Compound  Space group  Case  Method  Formation energy [eV per atom]
Y3Sb2Te3  I4/mmm, no. 139  spin-paired calculation  r²SCAN+rVV10  -1.41
AgGa2AsS2  P63mc  -  r2SCAN meta-GGA  -0.57
LiGaAlSnSb  R3m, no. 160  -  r²SCAN+rVV10  -0.24
TiCo4Be3  P4/mmm  -  DFT (PBEsol)  -0.39
Hg3W4Mo2Se12  C2/m, no. 12  -  r²SCAN+rVV10  -0.55
Ag2MgGeTe4  I-4, no. 82  -  HSE06+D3  -0.28
Mg4Ni4GeSb3  P-43m, no. 215  -  r²SCAN+rVV10  -0.36
Sn4SiTe5  P1  -  r²SCAN+rVV10  -0.16
BaMg3Zn2  P6/mmm, no. 191  -  r2SCAN meta-GGA  -0.13
Mn3Sb  Cmcm, no. 63  -  r2SCAN meta-GGA  -0.13
Bi3Ir8Sb5Se5S3  R3, no. 146  -  r2SCAN meta-GGA  -0.46
Cu3Ti2O6  C2/m, no. 12  -  r²SCAN+U  -2.07
K2Sb4S7  R-3m, no. 166  -  r2SCAN meta-GGA  -0.46
Bi3NbO7  C2221, no. 20  -  HSE06 hybrid DFT  -1.66
ordered Zr0.25Ti0.75O2  P2/c, no. 13  -  HSE06 hybrid DFT  -3.29
BiMg2AlTe2  P3m1, no. 156  -  r²SCAN+rVV10  -0.65
HoRhO3  P21/m  -  r²SCAN+U  -2.52
BiAl2Sn3P2Se4S8I  P1, no. 1  -  r²SCAN+rVV10  -0.54
Na6Tl(N3)7  R-3, no. 148  -  r²SCAN+rVV10  -0.09
Pd5Ga2O8  C2/m, no. 12  -  r2SCAN meta-GGA  -1.03
Ta3Te4  P63/m, no. 176  -  rev-vdW-DF2  -0.26
AgTaS2  P63/mmc  -  r²SCAN+rVV10  -0.90
Mg2CrTi2O8  P21/c, no. 14  -  r²SCAN+U  -2.89
AgBe3AlO5  R-3m, no. 166  -  r2SCAN meta-GGA  -2.64